DFT results

Task: estimate the r²SCAN result for a neutral Nb monovacancy (V<sub>Nb</sub>) (site 3 of 5) in Nb<sub>14</sub>ZnSn [No. 123] (32-atom cell, from the pure elements).
Answer: formation enthalpy 1.65 eV

Task: estimate the GGA-PBEsol result for the (001) surface of Fe<sub>5</sub>Ni<sub>6</sub>Ge [No. 71] (5.2 Å film).
Answer: WF 4.81 eV